When AuCuBa$_2$O$_4$ (space group No. 123) (ε$_{biax}$ = -3% in the (100) plane, all other strains zero) is calculated with r2SCAN meta-GGA, the lowest optical phonon at the zone centre (negative if imaginary) is 75.32 cm⁻¹.
When Ba4SSe3 (space group Cmmm) is calculated with DFT (PBEsol), the lowest optical phonon at the zone centre (negative if imaginary) is 54.47 cm⁻¹, the mean electronic relative permittivity is 5.376 and the long-wavelength refractive index (mean over directions) is 2.319.
When ordered Mg$_{0.4}$Cd$_{0.6}$Se (space group No. 166) (+3.6% shear deformation between [1$\bar{1}$00] and [11$\bar{2}$0]) is calculated with PET-OMAD-S (machine-learned potential), the lowest optical phonon at the zone centre (negative if imaginary) is 40.04 cm⁻¹.
We ran DFT (PBEsol) on CuPdRhTi (space group No. 47) and found that its lowest optical phonon at the zone centre (negative if imaginary) is 142.7 cm⁻¹, its electron-phonon coupling constant λ is 0.091 and its electrons' mean free path at 300 K is 28.33 nm.
When In2Ga2PSb3 (space group R3m) is calculated with r2SCAN meta-GGA, the lowest optical phonon at the zone centre (negative if imaginary) is 31.87 cm⁻¹.
We ran r2SCAN meta-GGA on AgIr7 (space group P4/mmm) and found that its lowest optical phonon at the zone centre (negative if imaginary) is 51.75 cm⁻¹.
We ran DFT (PBEsol) on HgMg$_2$O$_3$ (space group No. 129) and found that its lowest optical phonon at the zone centre (negative if imaginary) is 28.62 cm⁻¹.
We ran SevenNet-l3i5 (machine-learned potential) on In$_2$CuAgS$_4$ (space group No. 121) and found that its lowest optical phonon at the zone centre (negative if imaginary) is 46.65 cm⁻¹.
We ran PET-OMAD-S (machine-learned potential) on CuAgSr$_2$S$_4$ (space group No. 12) and found that its lowest optical phonon at the zone centre (negative if imaginary) is -52.47 cm⁻¹.
We ran PET-MAD-S 1.6 (machine-learned potential) on Ag$_2$RhMg$_3$ (space group No. 123) and found that its lowest optical phonon at the zone centre (negative if imaginary) is 84.46 cm⁻¹.
We ran PET-OMAD-S (machine-learned potential) on ordered Sr$_{0.5}$Ca$_{1.5}$Zn (space group No. 123) and found that its lowest optical phonon at the zone centre (negative if imaginary) is 49.70 cm⁻¹.
We ran HSE06 hybrid DFT on ordered Cd$_{0.6}$Zn$_{0.4}$S$_{0.2}$Te$_{0.8}$ (space group No. 8) and found that its lowest optical phonon at the zone centre (negative if imaginary) is 35.38 cm⁻¹.
When Mo$_4$W$_3$Ta (space group No. 47) ((100) biaxial strain, ε = -1.5%) is calculated with DFT (PBEsol), the lowest optical phonon at the zone centre (negative if imaginary) is 101.5 cm⁻¹.
When monoclinic NiP2 (space group C2/c) (-1.5% biaxial strain in the (010) plane) is calculated with r2SCAN meta-GGA, the lowest optical phonon at the zone centre (negative if imaginary) is 118.8 cm⁻¹, the mean lattice thermal conductivity at 300 K is 44.59 W/(m K) and the mean lattice thermal conductivity at 300 K with a single isotope of each element is 46.53 W/(m K).
When GaBr$_2$I (space group No. 12) (at 2 GPa) is calculated with r2SCAN+D3(BJ), the lowest optical phonon at the zone centre (negative if imaginary) is 19.56 cm⁻¹.
We ran r2SCAN+D3(BJ)-ATM on ZrSrAs$_2$O$_8$ (space group No. 12) and found that its lowest optical phonon at the zone centre (negative if imaginary) is -46.23 cm⁻¹, its mean electronic relative permittivity is 3.141 and its long-wavelength refractive index (mean over directions) is 1.772.
When ScInCu$_2$Se$_3$S (space group No. 1) (at the lattice parameters of Cu$_2$InAlSe$_3$S) is calculated with r2SCAN meta-GGA, the lowest optical phonon at the zone centre (negative if imaginary) is 46.33 cm⁻¹.
We ran HSE06 hybrid DFT on MoV$_3$Ta$_2$ (space group No. 166) and found that its lowest optical phonon at the zone centre (negative if imaginary) is 161.5 cm⁻¹.
When LuRbS$_2$ (space group No. 194) is calculated with r2SCAN meta-GGA, the lowest optical phonon at the zone centre (negative if imaginary) is 37.52 cm⁻¹, the mean electronic relative permittivity is 4.534, the long-wavelength refractive index (mean over directions) is 2.129 and the birefringence (extraordinary less ordinary index) is -0.204.
We ran HSE06 hybrid DFT on Pd$_2$LaMgGe (space group No. 119) and found that its lowest optical phonon at the zone centre (negative if imaginary) is 65.42 cm⁻¹.
When ordered GaAs$_{0.6}$Sb$_{0.4}$ (space group No. 160) is calculated with DFT (PBEsol), the lowest optical phonon at the zone centre (negative if imaginary) is 34.87 cm⁻¹.
We ran GFN1-xTB (tight binding) on B$_4$P$_2$AsSb (space group No. 25) and found that its lowest optical phonon at the zone centre (negative if imaginary) is 115.1 cm⁻¹.
We ran r2SCAN meta-GGA on NaCaLuF6 (space group P3) and found that its lowest optical phonon at the zone centre (negative if imaginary) is 74.04 cm⁻¹, its mean electronic relative permittivity is 2.313, its long-wavelength refractive index (mean over directions) is 1.521 and its birefringence (extraordinary less ordinary index) is 0.027.
We ran r2SCAN meta-GGA on Li$_3$ClI$_2$ (space group No. 44) ((001) biaxial strain, ε = +1.5%) and found that its lowest optical phonon at the zone centre (negative if imaginary) is 48.00 cm⁻¹, its mean electronic relative permittivity is 2.893 and its long-wavelength refractive index (mean over directions) is 1.701.